formula & case & theory & remark & result \\
\hline
polar o-ZrO$_2$ with 6.25% of the cations replaced by Ti & (001) film at -3% biaxial strain, one quasi-random Zr30Ti2O64 cell, single domain, axis 1 the long one and 3 along the polarization as counted from fluorite & GGA-PBEsol & not checked against measurements & C11 455 GPa; C22 372 GPa; C33 401 GPa; C23 156 GPa; C13 143 GPa; C12 212 GPa \\
Zn and Ti co-doped wurtzite AlN (8.33% and 8.33% of cation sites, respectively) & stress-free, one quasi-random Al40Zn4Ti4N48 cell, single domain & HSE & not checked against measurements & C11 373 GPa; C12 144 GPa; C13 117 GPa; C33 328 GPa; C44 111 GPa \\
wurtzite GaN containing 8.33 at.% scandium relative to total cations & (0001) film at -3% biaxial strain, one quasi-random Ga44Sc4N48 cell, single domain & r2SCAN+rVV10 & not checked against measurements & C11 382 GPa; C12 178 GPa; C13 123 GPa; C33 424 GPa; C44 80 GPa \\
polar orthorhombic (Pca21) ZrO2 with Y on 6.25% of the cation sites and compensating vacancies on 1.56% of the O sites & (001) film at 0% biaxial strain, one quasi-random Zr30Y2O63 cell, single domain, axis 1 the long one and 3 along the polarization as counted from fluorite & DFT-LDA & not checked against measurements & C11 380 GPa; C22 382 GPa; C33 371 GPa; C23 133 GPa; C13 131 GPa; C12 163 GPa \\
polar orthorhombic (Pca21) ZrO2 with La on 6.25% of the cation sites, Al on 6.25% of the cation sites and compensating vacancies on 3.12% of the O sites & stress-free, one quasi-random Zr28La2Al2O62 cell, single domain, axis 1 the long one and 3 along the polarization as counted from fluorite & r2SCAN+rVV10 & not checked against measurements; the polar phase is strongly distorted & C11 293 GPa; C22 335 GPa; C33 365 GPa; C23 123 GPa; C13 108 GPa; C12 117 GPa \\
polar o-HfO$_2$ with 12.5% of the cations replaced by Ce & (111) film at -2% biaxial strain, one quasi-random Hf28Ce4O64 cell, single domain, axis 1 the long one and 3 along the polarization as counted from fluorite & r²SCAN & not checked against measurements & C11 396 GPa; C22 411 GPa; C33 405 GPa; C23 149 GPa; C13 137 GPa; C12 166 GPa \\
polar orthorhombic (Pca21) ZrO$_2$ with Ca on 3.12% of the cation sites and compensating vacancies on 1.56% of the O sites & (001) film at +1% biaxial strain, one quasi-random Zr31CaO63 cell, single domain, axis 1 the long one and 3 along the polarization as counted from fluorite & DFT-LDA & not checked against measurements & C11 351 GPa; C22 372 GPa; C33 353 GPa; C23 123 GPa; C13 116 GPa; C12 137 GPa \\
Si-substituted wurtzite Al$_{0.75}$Sc$_{0.25}$N (cation-site fraction 6.25%) with compensating cation vacancies (cation-site fraction 2.08%) & (0001) film at -2% biaxial strain, one quasi-random Al32Sc12Si3N48 cell, single domain & GGA-PBEsol & not checked against measurements & C11 323 GPa; C12 159 GPa; C13 120 GPa; C33 266 GPa; C44 80 GPa \\
orthorhombic Pca2_1 HfO$_2$ with Al and Si on 6.25% and 3.12% of the cation sites and compensating V_O on 1.56% of the O sites & stress-free, one quasi-random Hf29Al2SiO63 cell, single domain, axis 1 the long one and 3 along the polarization as counted from fluorite & r²SCAN & not checked against measurements & C11 273 GPa; C22 394 GPa; C33 402 GPa; C23 136 GPa; C13 79 GPa; C12 112 GPa \\
wurtzite GaN containing 25 at.% scandium relative to total cations & (0001) film at -3% biaxial strain, one quasi-random Ga36Sc12N48 cell, single domain & r²SCAN & not checked against measurements & C11 331 GPa; C12 166 GPa; C13 129 GPa; C33 339 GPa; C44 67 GPa \\
wurtzite ZnO containing 33.3 at.% calcium relative to total cations & stress-free, one quasi-random Zn32Ca16O48 cell, single domain & GGA-PBEsol & not checked against measurements & C11 158 GPa; C12 105 GPa; C13 95 GPa; C33 118 GPa; C44 33 GPa \\
polar orthorhombic (Pca21) ZrO2 with Si on 6.25% of the cation sites, with the dopants filling adjacent cation planes in turn, normal to the polar phase's c axis & stress-free, Zr30Si2O64 cell, single domain, axis 1 the long one and 3 along the polarization as counted from fluorite & GGA-PBEsol & not checked against measurements & C11 279 GPa; C22 357 GPa; C33 334 GPa; C23 120 GPa; C13 82 GPa; C12 119 GPa \\
polar orthorhombic (Pca21) Hf0.5Zr0.5O2 with Gd on 3.12% of the cation sites, Ga on 3.12% of the cation sites and compensating vacancies on 1.56% of the O sites & stress-free, one quasi-random Hf15Zr15GdGaO63 cell, single domain, axis 1 the long one and 3 along the polarization as counted from fluorite & DFT-LDA & not checked against measurements & C11 373 GPa; C22 402 GPa; C33 393 GPa; C23 141 GPa; C13 128 GPa; C12 166 GPa \\
Mg and Si co-doped wurtzite AlN (25% and 25% of cation sites, respectively) & stress-free, one quasi-random Al24Mg12Si12N48 cell, single domain & HSE & not checked against measurements & C11 359 GPa; C12 130 GPa; C13 107 GPa; C33 335 GPa; C44 111 GPa \\
polar o-HfO$_2$ with 12.5% of the cations replaced by Ti & stress-free, one quasi-random Hf28Ti4O64 cell, single domain, axis 1 the long one and 3 along the polarization as counted from fluorite & HSE & not checked against measurements & C11 196 GPa; C22 381 GPa; C33 375 GPa; C23 101 GPa; C13 24 GPa; C12 63 GPa \\
polar orthorhombic (Pca21) Hf$_{0.5}$Zr$_{0.5}$O$_2$ with Mg on 3.12% of the cation sites and compensating vacancies on 1.56% of the O sites & (111) film at 0% biaxial strain, one quasi-random Zr16Hf15MgO63 cell, single domain, axis 1 the long one and 3 along the polarization as counted from fluorite & r2SCAN+rVV10 & not checked against measurements & C11 371 GPa; C22 391 GPa; C33 389 GPa; C23 128 GPa; C13 112 GPa; C12 143 GPa \\
Ga- and Ta-codoped o-ZrO$_2$ (Pca2₁), Ga at 6.25% and Ta at 6.25% of the cation sublattice & stress-free, one quasi-random Zr28Ga2Ta2O64 cell, single domain, axis 1 the long one and 3 along the polarization as counted from fluorite & DFT-LDA & not checked against measurements & C11 366 GPa; C22 379 GPa; C33 377 GPa; C23 130 GPa; C13 115 GPa; C12 146 GPa \\
wurtzite ZnO with Cd on 8.33% of the cation sites & stress-free, one quasi-random Zn44Cd4O48 cell, single domain & r2SCAN+rVV10 & not checked against measurements & C11 202 GPa; C12 131 GPa; C13 117 GPa; C33 209 GPa; C44 34 GPa \\
Zn and Si co-doped wurtzite AlN (8.33% and 8.33% of cation sites, respectively) & stress-free, one quasi-random Al40Zn4Si4N48 cell, single domain & GGA-PBEsol & not checked against measurements & C11 368 GPa; C12 135 GPa; C13 107 GPa; C33 352 GPa; C44 105 GPa \\
o-HfO$_2$ (Pca2₁, polar) with 3.12% of O sites vacant and uncompensated & (001) film at -2% biaxial strain, Hf32O62 cell, single domain, axis 1 the long one and 3 along the polarization as counted from fluorite & r²SCAN & not checked against measurements & C11 456 GPa; C22 412 GPa; C33 416 GPa; C23 147 GPa; C13 137 GPa; C12 196 GPa \\
Li and Al co-doped wurtzite ZnO (4.17% and 4.17% of cation sites, respectively) & stress-free, one quasi-random Zn44Li2Al2O48 cell, single domain & DFT-LDA & not checked against measurements & C11 214 GPa; C12 131 GPa; C13 115 GPa; C33 228 GPa; C44 38 GPa \\
polar orthorhombic (Pca21) HfO2 with La on 6.25% of the cation sites, compensating vacancies on 1.56% of the O sites and uncompensated vacancies on 3.12% of the O sites & stress-free, one quasi-random Hf30La2O61 cell, single domain, axis 1 the long one and 3 along the polarization as counted from fluorite & HSE & not checked against measurements & C11 332 GPa; C22 374 GPa; C33 370 GPa; C23 122 GPa; C13 98 GPa; C12 128 GPa \\
hexagonal wurtzite AlN with 4.17% anion-site P doping & stress-free, Al48P2N46 cell, single domain & GGA-PBEsol & not checked against measurements & C11 358 GPa; C12 133 GPa; C13 101 GPa; C33 344 GPa; C44 104 GPa \\
hexagonal wurtzite Al$_{0.75}$Sc$_{0.25}$N with 8.33% anion-site As doping & stress-free, one quasi-random Al36Sc12N44As4 cell, single domain & HSE & not checked against measurements & C11 307 GPa; C12 144 GPa; C13 109 GPa; C33 243 GPa; C44 96 GPa \\